First-principles data

ωB97X-D3(BJ) gives the gas-phase silylation TiBr4 + SiH4 → Ti(SiH3)Br3 + HBr a reaction entropy ΔS$_r$ (298 K, 1 bar) of 23.3 J/(mol K) and a ΔZPVE from reactants to products of -3.9 kJ/mol. ωB97X-D3(BJ) predicts that the gas-phase oxidative addition IrCp(CO) + NH3 → IrH(NH2)Cp(CO) has a reaction entropy ΔS$_r$ (298 K, 1 bar) of -162.7 J/(mol K) and a ΔZPVE from reactants to products of 5.4 kJ/mol. ωB97X-D3(BJ) gives the metathesis reaction TiBr$_4$ + Al(CH$_3$)$_2$Cl → TiBr$_3$Cl + Al(CH$_3$)$_2$Br in the gas phase a reaction entropy ΔS$_r$ (298 K, 1 bar) of 13.8 J/(mol K) and a ΔZPVE from reactants to products of 0.3 kJ/mol. ωB97X-D3(BJ) predicts that the gas-phase reaction MoF6 + Si(OH)(NH2)3 → Mo(OSi(NH2)3)F5 + HF (second reactant: a molecular model of a silanol on nitride; surface modeled: silicon nitride) has a reaction entropy ΔS$_r$ (298 K, 1 bar) of -23.3 J/(mol K) and a ΔZPVE from reactants to products of -5.5 kJ/mol. ωB97X-D3(BJ) predicts that the gas-phase ligand exchange Cu(Me-amd) + Zn(C2H5)2 → Cu(C2H5) + Zn(Me-amd)(C2H5) (Me-amd: N,N'-dimethylacetamidinate) has a reaction entropy ΔS$_r$ (298 K, 1 bar) of -7.7 J/(mol K) and a ΔZPVE from reactants to products of 0.3 kJ/mol. ωB97X-D3(BJ) gives the gas-phase abstraction Ni(dmap)2 + OH → Ni(CH3N(CH3)CH2C(CH3)O)(dmap) + H2O (dmap: 1-dimethylamino-2-propoxide) a reaction entropy ΔS$_r$ (298 K, 1 bar) of 51.7 J/(mol K) and a ΔZPVE from reactants to products of -8.1 kJ/mol. ωB97X-D3(BJ) predicts that the bimolecular gas-phase insertion step SiH$_2$ + RuOF$_4$ → RuO(SiH$_2$F)F$_3$ (remark: a species has a lower, rearranged form) has a reaction entropy ΔS$_r$ (298 K, 1 bar) of -137.4 J/(mol K) and a ΔZPVE from reactants to products of 15.8 kJ/mol. ωB97X-D3(BJ) predicts that the gas-phase addition RuOF4 + HCl → Ru(OH)ClF4 (remark: spin-contaminated) has a reaction entropy ΔS$_r$ (298 K, 1 bar) of -115.0 J/(mol K) and a ΔZPVE from reactants to products of 11.0 kJ/mol. ωB97X-D3(BJ) gives MoO2F2 + AlCl3 → MoO2ClF + AlCl2F (gas-phase ligand exchange) a reaction entropy ΔS$_r$ (298 K, 1 bar) of 14.8 J/(mol K) and a ΔZPVE from reactants to products of 0.1 kJ/mol. ωB97X-D3(BJ) gives the gas-phase protolysis TaCl5 + HN(CH3)2 → Ta(N(CH3)2)Cl4 + HCl a reaction entropy ΔS$_r$ (298 K, 1 bar) of -7.1 J/(mol K) and a ΔZPVE from reactants to products of -12.5 kJ/mol. ωB97X-D3(BJ) gives the gas-phase ligand exchange Pt(MeCp)(CH3)3 + BCl3 → Pt(MeCp)(CH3)2Cl + BCl2CH3 a reaction entropy ΔS$_r$ (298 K, 1 bar) of 6.1 J/(mol K) and a ΔZPVE from reactants to products of 1.2 kJ/mol. ωB97X-D3(BJ) predicts that the gas-phase oxidative addition IrCp(CO) + HCl → IrHCpCl(CO) has a reaction entropy ΔS$_r$ (298 K, 1 bar) of -157.8 J/(mol K) and a ΔZPVE from reactants to products of 12.4 kJ/mol.